DFT results

compound  space group  case  theory  WF [eV]
RhZnSn  F-43m  (110) surface, 8.6 Å film  HISS  4.46